When a C atom (bonded to 1 H at 1.10 Å and 3 Si at 1.90 to 2.15 Å; 2.2 Å from the defect's centre; 0.9 Å into the amorphous SiO2 from the interface at the Si face (0001) of 4H-SiC) at an O vacancy (charge +1; spin moment 1 μB; 2.0 Å into the amorphous SiO2 from the interface at the Si face (0001) of 4H-SiC) in a stack of nitrided SiO2/4H-SiC (polar faces) is calculated with HSE06 ΔSCF (remark: atoms' shifts narrowly missed their lab check; one small model of the interface; the mean of any spin-split line; atoms move off their sites; the carrier is trapped on other atoms nearby; includes this model's interface dipole), the core-level C 1s binding-energy shift (relative to the mean line inside the 4H-SiC without the defect) is 0.86 eV.
When a C atom (bonded to H, 2 C and Ir; C-C 1.43 to 1.51 Å, C-Ir 2.18 Å; one of 4 alike) of intact adsorbed (1,3-cyclohexadiene)(methylcyclopentadienyl)iridium on (2×2)-O_fcc/Ir(111) at θ_O = 0.25 (areal coverage of 0.98 per square nanometer) is calculated with PBEsol ΔSCF on r²SCAN+rVV10 geometries (remark: not checked against measurements; partly dissociated, with a bond stretched by over 18%; a bond of the surface opens), the core-level C 1s binding-energy shift (relative to C bonded to H, 2 C and Ir in gaseous Ir(MeCp)(chd), a mean over 4 such atoms, after adding the adsorbate-free surface's work function) is 0.11 eV.
We ran PBEsol ΔSCF on r²SCAN+rVV10 geometries on a C atom (in C4H9O; bonded to 3 H and C; one of 3 alike) of reacted tBuOH (split into C4H9O (on Hf) and H (on O)) on bare monoclinic HfO2(-111) (coverage 0.76 per nm²) (remark: not checked against measurements; other products may be lower) and found that its core-level C 1s binding-energy shift (relative to C bonded to 3 H and C in gaseous tBuOH) is -0.54 eV.
We ran r²SCAN ΔSCF on r²SCAN+rVV10 geometries on a C atom (bonded to O and Co; one of 2 alike) of intact adsorbed CoCp(CO)2 on dehydrated amorphous SiO2 with strained, exposed Si sites and 1.4 free OH/nm² (areal coverage of 0.69 per square nanometer) (remark: not checked against measurements; one small patch, and a learned potential made the glass; the surface is metastable, as it has a lower form; at best metastable, as a reacted form is lower; less sure, as electrons probably drifted into a level that the hole pulls down) and found that its core-level C 1s binding-energy shift (relative to C bonded to O and Co in gaseous CoCp(CO)2) is 1.17 eV and its final-state (screening) part of the C 1s shift (relative to C bonded to O and Co in gaseous CoCp(CO)2) is -0.65 eV.
When a C atom (bonded to H and 2 C; one of 5 alike) of intact adsorbed PhSH on monoclinic ZrO2(-111) hydroxylated to 4.5 bridged OH groups/nm² (areal coverage of 0.75 per square nanometer) is calculated with PBEsol ΔSCF on r²SCAN+rVV10 geometries (remark: not checked against measurements; at best metastable, as a reacted form is lower), the core-level C 1s binding-energy shift (relative to C bonded to H and 2 C in gaseous PhSH, a mean over 5 such atoms) is -0.65 eV.
We ran HSE06 ΔSCF on r²SCAN+rVV10 geometries on a C atom (bonded to H and 2 C; C-C 1.34 to 1.48 Å; one of 2 alike) of intact adsorbed aniline on adsorbate-free Si(111) (2×2) surface with adatoms and rest atoms (areal coverage of 0.65 per square nanometer) (remark: not checked against measurements; the real surface's full reconstruction is left out; less sure, as electrons probably drifted into a level that the hole pulls down) and found that its core-level C 1s binding-energy shift (relative to C bonded to H and 2 C in gaseous aniline, a mean over 2 such atoms) is -1.08 eV.
We ran r²SCAN ΔSCF on r²SCAN+rVV10 geometries on a C atom (bonded to 3 H and Al; one of 2 alike) of intact adsorbed AlMe2(OiPr) on (0001) face of beta-Si3N4 bearing 6.0 OH and 6.0 NH species per square nanometre (areal coverage of 0.67 per square nanometer) (remark: not checked against measurements; the surface is metastable, as it has a lower form) and found that its core-level C 1s binding-energy shift (relative to C bonded to 3 H and Al in gaseous AlMe2(OiPr)) is -1.14 eV, its initial-state part of the C 1s shift (relative to C bonded to 3 H and Al in gaseous AlMe2(OiPr)) is -0.19 eV and its final-state (screening) part of the C 1s shift (relative to C bonded to 3 H and Al in gaseous AlMe2(OiPr)) is -0.95 eV.
When a C atom (in C6H18N3Ti; bonded to 3 H and N; one of 6 alike) of the adsorbed product of the step O-H* + Ti(NMe2)4 → O-Ti(NMe2)3* + HNMe2 on (OH + H)/AlN(10-10) (one Al-OH bond per top Al, one N-H bond per top N) (areal coverage of 1.08 per square nanometer) is calculated with r²SCAN ΔSCF on r²SCAN+rVV10 geometries (remark: not checked against measurements; the surface is metastable, as it has a lower form; the product may have lower forms), the core-level C 1s binding-energy shift (relative to C bonded to 3 H and N in gaseous Ti(NMe2)4, a mean over 8 such atoms) is -0.17 eV, the initial-state part of the C 1s shift (relative to C bonded to 3 H and N in gaseous Ti(NMe2)4, a mean over 8 such atoms) is 0.58 eV and the final-state (screening) part of the C 1s shift (relative to C bonded to 3 H and N in gaseous Ti(NMe2)4, a mean over 8 such atoms) is -0.75 eV.
When a C atom (in C5H5; bonded to H and 2 C, and to W of the surface; C-C 1.47 to 1.49 Å, C-surface W 2.13 Å; one of 2 alike) of the adsorbed product of the step CoCp2 → Co(C5H5)* + C5H5* on pristine W(110) (areal coverage of 0.88 per square nanometer) is calculated with RPBE ΔSCF on r²SCAN+rVV10 geometries (remark: not checked against measurements; the product may have lower forms), the core-level C 1s binding-energy shift (relative to C bonded to 4 H in gaseous CH4, after adding the adsorbate-free surface's work function) is -2.44 eV.
We ran PBEsol ΔSCF on r²SCAN+rVV10 geometries on a C atom (bonded to 3 H and C; one of 3 alike) of intact adsorbed tBuCOOH on pristine Ru(0001) (areal coverage of 0.99 per square nanometer) (remark: not checked against measurements; the hole is probably overscreened in this small cell; a charge-transfer final state, so the main line may lie higher) and found that its core-level C 1s binding-energy shift (relative to C bonded to 3 H and C in gaseous tBuCOOH, a mean over 3 such atoms, after adding the adsorbate-free surface's work function) is 0.06 eV.
We ran PBEsol ΔSCF on r²SCAN+rVV10 geometries on a C atom (in C4H10N; bonded to 2 H, N and C; one of 2 alike) of the adsorbed product of the step SiH2(NEt2)2 → SiH2(NEt2)* + NEt2* on clean Ge(100)-p(2×2) with buckled dimers (areal coverage of 0.78 per square nanometer) (remark: not checked against measurements; the product may have lower forms) and found that its core-level C 1s binding-energy shift (relative to C bonded to 2 H, N and C in gaseous SiH2(NEt2)2) is -1.05 eV.
We ran HSE06 ΔSCF on r²SCAN+rVV10 geometries on a C atom (in C2H6In; bonded to 3 H and In; C-In 2.13 Å) of reacted InMe3 (split into C2H6In (on F and O) and CH3 (on Zn)) on fluorinated ZnO(10-10) surface of wurtzite, 11.9 F per nm² (areal coverage of 0.75 per square nanometer) (remark: not checked against measurements; the surface is metastable, as it has a lower form; other products may be lower) and found that its core-level C 1s binding-energy shift (relative to C bonded to 3 H and In in gaseous InMe3) is 0.66 eV.